DFT results

Task: estimate the GGA-PBEsol result for Sc5Y2N7 in C2/m.
Answer: D_calc 4.907 g cm⁻³, mean nearest-neighbour (NN) spacing 2.241 Å, lattice constant a 10.76 Å, b-axis lattice constant 3.242 Å, lattice parameter c 9.761 Å and lattice parameter β (conventional cell) 95.79 deg

Task: estimate the GGA-PBE result for lithium sulfide (Li2S) in P63/mmc.
Answer: D_calc 1.796 g cm⁻³, mean nearest-neighbour (NN) spacing 2.476 Å, lattice constant a 4.030 Å, lattice parameter c 6.040 Å and mean first-shell distance at the Li site 2.505 Å
In the lab, Li2S (Fm-3m) shows a density of 1.66 g/cm³ (given as specific gravity).